tetragonal CaC₂ (I4/mmm) by B3LYP -> computed maximum gap around the Fermi energy 3.148 eV, computed occupied-unoccupied gap 3.148 eV
monoclinic GaB₃N₂P₂ (Cm) by r2SCAN meta-GGA -> electronic density of states near the Fermi level (within about 0.4 eV) 0.091 states/eV per atom
rhombohedral BiSb (R3m) by PET-MAD-S 1.6 (machine-learned potential) -> average volume per atom 34 Å3/atom
trigonal Cd₃Zn₃S₄Se₂ (P3m1), point defect Al_Cd (site 2 of 3), 1 in every 9 substituted by MACE-MPA-0 (machine-learned potential) -> substitution energy -0.5 eV